First-principles data

At the LAK with a full core hole on r2SCAN geometries level, an O atom (neighbours Ga at 1.83 Å (which has 4 O), Zn at 1.90 Å (3 O), Zn at 2.01 Å (4 O); 2.82 Å from the defect) at an O vacancy (charge 0; the missing O was bonded to 1 Ga and 3 Zn; nearest metals Zn at 1.5 Å, Ga at 1.7 Å, Zn at 2.0 Å, Zn at 3.1 Å and Zn at 3.2 Å) in non-crystalline Ga-Zn oxide of metal composition Ga:Zn = 1:2 (1 eV broadening, energy scale calibrated to ZnO's measured peak) (remark: such values missed their lab check; a learned potential made the glass) shows a peak energy of the O K-edge absorption (5th of 5 peaks) of 545.7 eV.

According to r2SCAN with a full core hole, an O atom (neighbours Ga at 1.90 Å (which has 4 O), Ga at 1.93 Å (5 O), Zn at 2.05 Å (6 O), Zn at 2.12 Å (4 O)) in non-crystalline Ga-Zn oxide of metal composition Ga:Zn = 2:1 (defect-free, quenched sample 1, 1 eV broadening, energy scale calibrated to ZnO's measured peak) (remark: such values missed their lab check; a learned potential made the glass) has a peak energy of the O K-edge absorption (5th of 5 peaks) of 546.3 eV.

At the r2SCAN with half a core hole level, an O atom (neighbours Ga at 1.88 Å (which has 4 O), Zn at 1.96 Å (4 O), Zn at 2.09 Å (4 O), Zn at 2.18 Å (4 O); 2.66 Å from the defect) at an O vacancy (charge +2; the missing O was bonded to 1 Ga and 2 Zn; nearest metals Zn at 2.3 Å, Zn at 2.6 Å, Zn at 2.7 Å, Zn at 2.7 Å and Ga at 3.1 Å) in amorphous Ga-Zn oxide (Ga:Zn = 1:5) (1 eV broadening, energy scale calibrated to ZnO's measured peak) (remark: such values missed their lab check; a learned potential made the glass; includes a lasting rearrangement of the glass) shows a peak energy of the O K-edge absorption (5th of 5 peaks) of 542.5 eV.

At the r2SCAN with half a core hole level, an O atom (neighbours Ga at 1.85 Å (which has 5 O), Ga at 1.87 Å (4 O), Ga at 2.02 Å (5 O); 1.45 Å from the defect) at an O vacancy (charge +2; the missing O was bonded to 3 Ga; nearest metals Ga at 1.8 Å, Ga at 2.0 Å, Ga at 2.4 Å, Ga at 3.2 Å and Ga at 3.2 Å) in non-crystalline Ga-Zn oxide of metal composition Ga:Zn = 5:1 (1 eV broadening, energy scale calibrated to ZnO's measured peak) (remark: such values missed their lab check; a learned potential made the glass) shows a peak energy of the O K-edge absorption (5th of 5 peaks) of 545.8 eV.